DFT results

tetragonal CuNi5Al2 (I4/mmm) was studied in PET-OMat-S (machine-learned potential), where its bulk modulus equals 178 GPa. BaCdBiF (P4/nmm) was studied in SevenNet-l3i5 (machine-learned potential), where its bulk modulus equals 50 GPa. Within PBEsol, monoclinic Ba2MgAgAl4 (C2/m) (under uniaxial strain of +1.6% in the [010] direction) is found to have a density of states within about 0.2 eV of the Fermi level of 0.723 states/eV per atom and a uniaxial stress, positive in tension of 0.994 GPa. Within PBEsol, Hf2CrN (P63/mmc) (remark: not the ground state) is found to have a net magnetic moment of 0.46 μB/atom. rhombohedral Sc2S2Se (R-3m) was studied in HSEsol, where its calculated band gap equals 2.59 eV. Within rev-vdW-DF2, cubic ordered Ta0.625Nb0.375 (Im-3m) (remark: doubtful) is found to have a density of states within about 0.2 eV of the Fermi level of 1.463 states/eV per atom. trigonal RuCu2 (P-3m1) (fixed NiCu2 cell) was studied in HSE06, where its calculated band gap equals 0.00 eV. Within r²SCAN, Ba2Lu2O5 (Ima2) (+1.5% biaxial strain in the (100) plane, other dimensions held) is found to have a mean distance to the nearest neighbour of 2.273 Å, a shortest distance from Ba to its first shell of neighbours of 2.680 Å and a longest distance from Ba to its first shell of neighbours of 3.006 Å. Within r2SCAN+D3(BJ), monoclinic AgSe2O5 (C2/c) is found to have a lattice constant a of 12.31 Å, a lattice constant b of 5.577 Å, a lattice constant c of 7.439 Å, a density of 4.797 g/cm³, a mean distance to the nearest neighbour of 1.754 Å and a β of the conventional cell of 110.4 °. Within HSE06, hexagonal ZnSnSSe (P6_3mc) ((0001) plane strained biaxially by -1%) is found to have a calculated band gap of 1.25 eV. tetragonal Mn4FePtCo4 (P4mm) was studied in HISS, where its density of states within about 0.2 eV of the Fermi level equals 0.408 states/eV per atom, its spin polarisation near the Fermi level equals -39.48 % and its largest spin moment on one atom equals 4.173 μB. tetragonal Hf2GeSiO8 (I-4) was studied in SevenNet-0 (machine-learned potential), where its shear modulus (Hill average) equals 91.12 GPa, its Young's modulus (Hill average) equals 241.0 GPa, its elastic constant C11 equals 398.5 GPa, its elastic constant C12 equals 182.1 GPa, its elastic constant C13 equals 142.4 GPa and its elastic constant C33 equals 324.9 GPa.